Compound, Case, Theory, Remark, Result
a-In–Ga–Zn–O with cation ratio In:Ga:Zn = 1:1:4, "Zn atom (bonded to 4 O; 1.89 Å from the defect) at an O vacancy holding one H (charge -1; as H on metal; the missing O was bonded to 4 Zn; nearest metals Zn at 1.9 Å, Zn at 2.1 Å, Zn at 2.1 Å, Zn at 2.8 Å and Zn at 3.0 Å)", HSE06 on r2SCAN geometries, "such values missed their lab check; a learned potential made the glass; it may ionize in a larger cell; metals trap two of the electrons, and in HSE06 such forms are almost never as stable as charge +1", ⁶⁷Zn quadrupole coupling constant (C_Q) 36.5 MHz
gas-phase dissociation SbMe2(iPr) → SbMe(iPr) + CH3, -, B2GP-PLYP-D3(BJ)//ωB97X-D3(BJ), not checked against measurements, bond dissociation energy at 0 K 2.47 eV
a-InGaZnO4 with OH coverage of 6.9 nm⁻², "surface O atom (bonded to Ga, and to Ta of the adsorbate; 0.3 Å above the adsorbate-free surface's top heavy atom) beside the adsorbed product of the step O-TaCl4* + H2O → O-TaCl3(OH)* + HCl (earlier: TaCl5 binds at O-H and loses Cl as HCl), at a coverage of 0.86/nm²", r2SCAN+rVV10, "one small patch, and a learned potential made the glass; the surface is metastable, as it has a lower form; the product may have lower forms", bond length d(O-Ga) 1.81 Å; bond length between surface O and adsorbate Ta 1.82 Å
polar dissociation of an isolated NiOF molecule to NiO⁺ and F⁻ by electron impact, -, r2SCAN-D4//ωB97X-D3(BJ), not checked against measurements, thermodynamic energy threshold E_thr at 0 K 10.71 eV
interstitial O2 molecule in a-InGaZnO of composition In:Ga:Zn = 2:3:1, "charge -1, as a superoxide ion, with O bonded to Ga at 1.97 Å, and O bonded to Ga at 2.12 Å", r2SCAN, a learned potential made the glass, "O–O bond distance 1.330 Å; maximum harmonic wavenumber ν̃_max of the defect atoms, host held fixed 1108 cm^-1; Bader charge averaged over those O atoms -0.42 e"
"NH3 adsorbed on GaN(0001), with NH2 on three in four of the top Ga atoms and NH3 on the rest", "not dissociated, surface concentration 0.95E14 cm-2", r2SCAN+rVV10, not checked against measurements; the slab has an unscreened polarization field, "E_slab+ads − E_slab − E_ads,free -0.29 eV"
wurtzite AlN(0001) capacitor with Ru(0001) electrodes under short-circuit boundary conditions, "6 cation planes thick, hcp Ru strained to fit the film, abrupt single-domain model", r2SCAN+rVV10, not checked against measurements; the film is so thin that its interfaces distort its middle; sensitive to the k-mesh, out-of-plane internal field E_int in the film (positive if parallel to the polarization) 1.2 MV/cm
amorphous Ta2O5 with 4.7×10¹⁴ OH/cm², "dichlorobis(cyclopentadienyl)hafnium adsorbed, supercell area of 1.27 nm²", r2SCAN+rVV10, one patch of a glass that a learned potential made; the slab has a lower form, "adsorption-induced change in cell dipole moment, positive with the positive end outward 0.00 e Å; shift in the adsorption energy due to zero-point vibrations 0.03 eV; adsorption entropy from harmonic vibrational frequencies at 250 °C and 1 bar -201 J/(mol K)"
aqueous equilibrium [In(C10H12N2O8)(H2O)2]⁻ ⇌ [In(C10H12N2O8)(OH)]²⁻ + H2O + H⁺, "ligand, in any protonation state: ethylenediaminetetraacetate", ωB97M-V/C-PCM//B3LYP-D4 with no outer waters and a literature proton hydration energy, the same calculation in ωB97M-V/SMD missed its lab check, pKa value at 25 °C 8.5
Zr(NMe2)4 adsorbed on bare bixbyite Y2O3(111), "not dissociated, surface concentration 0.52E14 cm-2", r2SCAN+rVV10, -, "Q_Bader(adsorbate), net -0.17 e; adsorbate-induced shift of the vacuum level -0.25 eV"
the gas-phase dissociative electron attachment e⁻ + Al(CH2tBu)Cl2 → Al(CH2tBu)Cl + Cl⁻, -, r2SCAN-D4//ωB97X-D3(BJ), not checked against measurements, thermodynamic energy threshold E_thr at 0 K 1.43 eV
otherwise H-covered Si(001)-(2×1) with SB steps (rebonded), "reaction Si3H8(g) → SiH(SiH3)2* + H* (dissociative adsorption) at the two atoms of the upper terrace's last dimer (bare Si and bare Si), surface supercell of 4.73 nm²", transition-state theory on HSE06-D3(BJ)//r2SCAN+rVV10 with a ωB97M-V cluster correction, r2SCAN+rVV10 missed its lab check on barriers, "log10 k (s⁻¹) for barrier crossing from the adsorbed state, 800 °C 10.8; log10 k (s⁻¹) for barrier crossing from the adsorbed state, 1000 °C 11.0"
InAs (F-43m) at a substitutional Zn doping level of 6.6×10²⁰ cm⁻³ (In-site dopant fraction x = 3.7%), "without spin-orbit coupling, r2SCAN+rVV10 cell size and shape kept as before doping, periodically spaced neutral dopants", TASK on r2SCAN geometries, not checked against measurements, "dopant scattering strength for holes 0.28 eV from the band edge at scattering vector 0.60 Å⁻¹, as rms matrix element times cell volume 12 eV Å³"
amorphous Al2O3 on monolayer MoS2, O atom (bonded to 2 Al at 1.71 to 1.87 Å with an angle of 90°; 0.0 Å from the defect's centre; 1.3 Å into the amorphous Al2O3 from the interface) at an O dangling bond (backed by one Al) (charge -1; 1.3 Å into the amorphous Al2O3 from the interface) in a stack, PBEsol ΔSCF on HSE06+D3(BJ) geometries, atoms' shifts narrowly missed their lab check; one small model of the interface, "ΔBE (O 1s, same atom, with defect minus without) -3.10 eV; O 1s initial-state shift referenced to the same atom without the defect -2.37 eV; final-state contribution to the O 1s core-level shift relative to the same atom without the defect -0.73 eV"
Σ3 (44-5)/(-2-27)[1-10] asymmetric tilt grain boundary in CsCl-type RhAl, -, RPBE, not checked against measurements, grain boundary energy per unit area 0.889 J/m^2
C at the asymmetric 35.4° grain boundary (1 -4 1)/(-11 -4 5) (Σ27) in bcc Mo, "lowest-lying configuration found, 3.17 solute atoms nm⁻²", PBEsol + Landauer transport, the same calculation in r2SCAN missed its lab check on pure metals' clean boundaries; the solute changed the boundary's structure, Δγ_GB (specific resistance change from the clean GB) 0.101 fΩ m²; specific resistance (resistance × area) 1.01 fΩ m²; 1 − T̄ for electrons incident from the (1 -4 1) grain (T̄ = mean transmission probability) 56.3 %; 1 − T̄ for electrons incident from the (-11 -4 5) grain (T̄ = mean transmission probability) 55.7 %; Landauer–Büttiker conductance per unit area 0.5544 ×10¹⁵ S/m²